Computed values

The Li_Ga-O_N complex in wurtzite gallium mononitride (space group P6₃mc) (charge +1, spin 1, about C1 symmetry, nucleus: Ga with 4 N at 1.93 to 1.95 Å, 1.95 Å from the atom with the most spin, the 3rd highest in isotropic coupling's size of 3 such) was studied in DD-PBE0 on HSE06 geometries, where its nuclear quadrupole coupling constant (NQCC) of gallium-69 equals 12.9 MHz and its ∫(ρ↑ − ρ↓) dV over the atom's Voronoi cell equals -0.003 electrons.